Q: What does HSE06 hybrid DFT give for ordered Mg0.5Hg0.5SnP2 in I-4?
A: The energy of formation is -0.21 eV/atom.

Task: estimate the r2SCAN meta-GGA result for a (10-17) slab of C3Nb2Zr2 in R-3m.
Answer: surface energy 1.96 J/m2

Q: What does HSE06 hybrid DFT give for InMg2N4P in Pmn21?
A: The computed least direct gap is 3.24 eV.

Q: What does r2SCAN meta-GGA give for a (110) slab of Nowotny–Juza LiNZn?
A: The ionization energy is 3.57 eV.

Q: What does r2SCAN meta-GGA give for CaGeMgO4 olivine?
A: The bulk modulus is 105 GPa.

Task: estimate the DD-r2SCANH with spin-orbit coupling result for Ga2O4Pb in Ama2.
Answer: excess of the least direct gap over the band gap by DD-r2SCANH 0.02 eV

Q: What does r2SCAN meta-GGA give for L21 MgNi2Sn?
A: The bulk modulus is 130 GPa.

Task: estimate the r2SCAN meta-GGA result for ordered Ta0.5Nb0.5O2 in C2/m.
Answer: energy of formation -2.87 eV/atom

Q: What does r2SCAN meta-GGA give for a (110) slab of B2 MnNi?
A: The surface energy is 2.03 J/m2.

As measured, Fe2MnO4 (Fd-3m) has a formation enthalpy of -1226.3 kJ/mol (298 K).
Q: What does r2SCAN+U give for Fe2MnO4 in Imma?
A: The energy of formation is -1.80 eV/atom.

Task: estimate the r2SCAN meta-GGA result for Al12Pt7Sr2 in P-6.
Answer: net moment 0.00 μB/atom

As measured, AlO4Ta (alumotantite, Pbcn) has a density of 7.47 g/cm³.
Task: estimate the r2SCAN meta-GGA result for AlO4Ta in C2/m.
Answer: density 6.41 g/cm³, energy above competing phases 7 meV/atom and cohesive energy 7.02 eV/atom

Q: What does HSE06 hybrid DFT give for Al2GeMgN4 in Pmn21?
A: The computed band gap is 4.85 eV.

Task: estimate the r2SCAN meta-GGA result for a (100) slab of As2CoLa in P4/nmm.
Answer: work function 3.56 eV

Task: estimate the r2SCAN meta-GGA result for the (010) surface of BaAlGe5O2N7 in P1 (remark: may be polar).
Answer: surface energy 1.70 J/m2

Q: What does HSE06 hybrid DFT give for CuInMg2Se4 in I-42m?
A: The computed least direct gap is 1.90 eV.

Task: estimate the r2SCAN meta-GGA result for La2SiO2 in I4/mmm.
Answer: energy of formation -2.49 eV/atom

Task: estimate the r2SCAN+U result for FeAlO3 in R-3.
Answer: energy of formation -2.51 eV/atom

Q: What does r2SCAN+U give for F6NiPt in R-3?
A: The bulk modulus is 49 GPa.

Q: What does r2SCAN meta-GGA give for LaIrSn in P-62m?
A: The energy of formation is -0.88 eV/atom.

Q: What does r2SCAN meta-GGA give for B2 AuZn in Pm-3m?
A: The net moment is 0.00 μB/atom.

Q: What does r2SCAN+U give for CuLi2O8W2 in P-1?
A: The bulk modulus is 93 GPa.

Q: What does PBEsol+DMFT at 600 K with a fixed double counting, paramagnetic give for Fe3Pd13 in P4/mmm (double counting: fixed, bands: pbesol, kelvin: 600)?
A: The paramagnet's gap by DMFT is 0.0 eV, the paramagnet's largest lasting local moment along one axis by DMFT is 3.09 μB and the largest instantaneous local moment along one axis by DMFT is 3.20 μB.

Q: What does PBEsol+DMFT at 600 K with a fixed double counting give for Co2Sc6Sn in Immm?
A: The magnetic ions' share of the states at the poorer edge of the gap by DMFT, taken as 0 if there is no gap or a wide band sets it is 0.00 %.